Computed values

Within PBEsol, Ag3Cu7 [P4mm] is found to have a formation energy per atom of 0.06 eV/atom. Within HSEsol, Cl substituting for Se (next to 3 Nb) in NbMo3S4Se4 [P-6m2] (1 in 16) is found to have a DOS within ~0.4 eV of EF of 0.123 states/eV per atom. A neutral silicon vacancy defect (site 1 of 2) in NbWSi2C4 [P3m1] (32 atoms per supercell) was studied in PBEsol, where its DOS within ~0.4 eV of EF equals 0.412 states/eV per atom. Within PBEsol, a neutral copper vacancy defect in Y5Co2Cu [Fmmm] (32 atoms per supercell) (remark: doubtful: it relaxed to a cell whose proportions differ from the given one's by over 8%) is found to have a DOS within ~0.4 eV of EF of 1.081 states/eV per atom. Within vdW-DF-cx, Ti2NbNi3Cu3Al3 [Imm2] is found to have a DOS within ~0.4 eV of EF of 0.384 states/eV per atom. an ordered HfSb0.25As0.25P0.5(11-20) slab [P-6m2] (film thickness 9.3 Å) was studied in rev-vdW-DF2, where its work function equals 4.26 eV. SnSiGeSe6 [C2] was studied in HSE06, where its V/N equals 29.0 Å³/atom. PtSnS [Pca21] was studied in PBEsol, where its electron band mass equals 0.21 m0. a UCoP2(100) slab [P4/nmm] (film thickness 7.3 Å) was studied in LDA, where its work function equals 4.16 eV. A neutral S interstitial in HfSnPt2S8 [P1] (24-atom cell) was studied in LC-ωPBE, where its computed largest spacing between adjacent energy levels near the Fermi level equals 6.100 eV and its computed energy separation between the highest filled and lowest empty states equals 6.100 eV. a ScIrGa(100) slab [Pnma] (film thickness 12.6 Å) was studied in r2SCAN, where its E_surf equals 1.57 J m-2. Within r2SCAN+D4, a substitutional selenium impurity at the carbon site (6-fold site) in Al6C3N2 [R-3m] (site fraction 1/12) (remark: doubtful) is found to have a cell spin magnetic moment of 0.444 Bohr magnetons and a maximum atom-resolved spin moment of 0.019 Bohr magnetons.